DFT results

formula & symmetry & case & theory & result & observed \\
\hline
Rh4CuZn3 & I4/mmm & neutral Rh-on-Cu antisite, 32-atom cell & SOGGA & density of states within about 0.4 eV of the Fermi level 1.061 states/eV per atom & - \\
trigonal Co-Pd compound Co11Pd3 & P3m1 & Zn_Co (site 9 of 11), 3.03% Zn-doped & TM & density of states within about 0.4 eV of the Fermi level 0.831 states/eV per atom; spin polarisation near the Fermi level -61.35 %; net spin moment of the cell 57.48 μB; largest spin moment on one atom 1.825 μB & - \\
MoPd5 & - & (10-10) film, about 8 Å thick ({11-20} on the underlying hexagonal axes), with Ni for the outermost Pd & DFT-PBEsol & density of states within about 0.2 eV of the Fermi level 1.351 states/eV per atom; spin polarisation near the Fermi level -10.42 % & - \\
tetragonal Mg2Rh5B2Ge & P4/mbm & Al_Ge, on 1 of 4 sublattice sites & DFT-PBEsol & density of states within about 0.4 eV of the Fermi level 0.236 states/eV per atom & - \\
Sc3Co2Zn3 & P-62m & - & WC & density of states within about 0.4 eV of the Fermi level 0.805 states/eV per atom & - \\
trigonal Co-Pd compound CoPd & P-3m1 & - & DFT-PBEsol & density of states within about 0.2 eV of the Fermi level 1.170 states/eV per atom; spin polarisation near the Fermi level -55.02 %; largest spin moment on one atom 1.891 μB & CoPd (phase not stated): ordered moment = 2 μB (for Co, neutron diffraction) \\
Heusler MnFe2Si & - & Sb_Mn, on 1 of 8 sublattice sites & DFT-PBEsol & lattice constant a 5.564 Å; mean distance from the doped site to its 8 nearest neighbours 2.451 Å; change in volume per atom 2.438 % & - \\
monoclinic Rb2SrSn2Se4 (rubidium strontium tin selenide) & C2/m & - & DFT-HSE06 & lattice constant a 18.20 Å; lattice constant b 4.261 Å; lattice constant c 8.860 Å; density 4.428 g/cm³; mean distance to the nearest neighbour 2.892 Å; β of the conventional cell 117.6 ° & - \\
(110)-oriented tetragonal Rh-Cu-Al compound Rh2CuAl3 surface & P4/mmm & film 8.3 angstroms in thickness & DFT-r2SCAN & mean distance to the nearest neighbour 2.523 Å; distance between the film's outermost nuclei 6.369 Å; shortest distance between two atoms 2.462 Å & - \\
YNbSn & P4/nmm & (100) surface, 10.4 Å film & r2SCAN+rVV10 & computed band gap 0.00 eV & - \\
cubic Hf-Rh-Co-Ga compound HfRhCoGa & F-43m & - & MACE-MPA-0 (machine-learned potential) & bulk modulus 198 GPa & - \\
3R-silver gallium oxide & - & Pd_Ga, on 1 of 7 sublattice sites & DFT-HSE06 & computed gap between filled and empty levels 1.173 eV; net spin moment of the cell 1 μB; largest spin moment on one atom 0.577 μB & - \\
(100)-oriented orthorhombic Ag2SnS2Se surface & Cmc2_1 & film 6.1 angstroms in thickness & r2SCAN+D3(BJ) & ionization potential 5.94 eV & - \\
trigonal BaSbAs & P3m1 & Ni_As, on 1 of 9 sublattice sites & DFT-r2SCAN & substitution energy 0.46 eV & - \\
tetragonal Ti-Rh-Pd compound Ti5Rh4Pd & P4/mmm & Sc_Ti (site 1 of 3), on 1 of 20 sublattice sites & DFT-PBEsol & density of states within about 0.4 eV of the Fermi level 1.127 states/eV per atom & - \\
(110)-oriented tetragonal Ti-Rh-Zn compound Ti3RhZn2 surface & P4mm & film 8.8 angstroms in thickness & DFT-PBEsol & surface energy 1.94 J/m² & - \\